First-principles data

Crystal & Symmetry & Case & Method & Remark & Result \\
\hline
rhombohedral barium titanate & - & +2.4% biaxial strain in the (0001) plane & rigid-ion Morse (force field) & doubtful & lowest optical phonon at the zone centre (negative if imaginary) 173.7 cm⁻¹ \\
orthorhombic BST50 & #38 & -1.2% biaxial strain in the (001) plane & DFT-r2SCAN & - & lowest optical phonon at the zone centre (negative if imaginary) 107.3 cm⁻¹ \\
rhombohedral Cd4ZnTe5 & #160 & - & PET-MAD-S 1.6 (machine-learned potential) & - & lowest optical phonon at the zone centre (negative if imaginary) 18.18 cm⁻¹ \\
orthorhombic VW & #65 & - & DFT-PBE & - & lowest optical phonon at the zone centre (negative if imaginary) 208.2 cm⁻¹ \\
trigonal Ge2Ga2O5 & #164 & - & rev-vdW-DF2 & - & lowest optical phonon at the zone centre (negative if imaginary) -157.8 cm⁻¹ \\
tetragonal In2GaP3 & #119 & -3% biaxial strain in the (001) plane & PBEsol+D3 & - & lowest optical phonon at the zone centre (negative if imaginary) 55.02 cm⁻¹ \\
rhombohedral GaAl3S6 & #146 & - & PET-OMat-S (machine-learned potential) & - & lowest optical phonon at the zone centre (negative if imaginary) 107.1 cm⁻¹ \\
gamma-titanium aluminide & #123 & at 6 GPa & EAM (force field) & - & lowest optical phonon at the zone centre (negative if imaginary) 300.6 cm⁻¹ \\
WC-type MoN & P-6m2 & -1.5% biaxial strain in the (0001) plane & PET-OMat-S (machine-learned potential) & - & lowest optical phonon at the zone centre (negative if imaginary) 369.0 cm⁻¹ \\
CsO & Immm & +1% biaxial strain in the (100) plane & DFT-PBEsol & - & lowest optical phonon at the zone centre (negative if imaginary) 68.87 cm⁻¹; mean electronic relative permittivity 3.267; long-wavelength refractive index (mean over directions) 1.808 \\
beta-tin nitride & - & +3% biaxial strain in the (0001) plane, other dimensions held & PET-MAD-S 1.6 (machine-learned potential) & - & lowest optical phonon at the zone centre (negative if imaginary) 62.40 cm⁻¹ \\
fluorite-type Al2Cu & - & - & EAM (force field) & - & lowest optical phonon at the zone centre (negative if imaginary) 320.6 cm⁻¹ \\
breithauptite (nickel antimonide) & - & -1% biaxial strain in the (0001) plane & DFT-PBEsol & - & lowest optical phonon at the zone centre (negative if imaginary) 141.6 cm⁻¹ \\
triclinic bismuth niobate & - & - & DFT-PBEsol & - & lowest optical phonon at the zone centre (negative if imaginary) 48.17 cm⁻¹; mean electronic relative permittivity 6.597; long-wavelength refractive index (mean over directions) 2.568 \\
orthorhombic GeSi3O8 & #65 & +3% biaxial strain in the (010) plane & PET-MAD-S 1.6 (machine-learned potential) & - & lowest optical phonon at the zone centre (negative if imaginary) 234.4 cm⁻¹ \\
monoclinic RuFeTe2Se2 & #10 & - & PET-OMat-S (machine-learned potential) & - & lowest optical phonon at the zone centre (negative if imaginary) 112.6 cm⁻¹ \\
half-Heusler TaFeSb & #216 & - & DFT-PBE & - & lowest optical phonon at the zone centre (negative if imaginary) 175.7 cm⁻¹; mean electronic relative permittivity 21.43; long-wavelength refractive index (mean over directions) 4.630; birefringence (extraordinary less ordinary index) 0.000 \\
trigonal InGaN2 & #156 & -1.5% uniaxial strain along [11-20], other dimensions held & DFT-PBEsol & - & lowest optical phonon at the zone centre (negative if imaginary) 103.0 cm⁻¹ \\
tetragonal zirconia & #137 & - & DFT (LDA) & - & lowest optical phonon at the zone centre (negative if imaginary) 143.8 cm⁻¹ \\
rhombohedral LuIn2GaO6 & #146 & - & vdW-DF & - & lowest optical phonon at the zone centre (negative if imaginary) 113.9 cm⁻¹ \\
rhombohedral Cd2I3Cl & #166 & - & PET-OMAD-S+D3(BJ) (machine-learned potential) & - & lowest optical phonon at the zone centre (negative if imaginary) 36.64 cm⁻¹ \\
ScGaAl2O6 & P-3m1 & - & DFT-r2SCAN & - & lowest optical phonon at the zone centre (negative if imaginary) 118.4 cm⁻¹ \\
SnGeSeTe & P4/mmm & - & DFT-PBEsol & - & lowest optical phonon at the zone centre (negative if imaginary) -111.2 cm⁻¹ \\
trigonal Cd4Hg2SSe5 & #156 & - & Stillinger-Weber (force field) & - & lowest optical phonon at the zone centre (negative if imaginary) 29.85 cm⁻¹ \\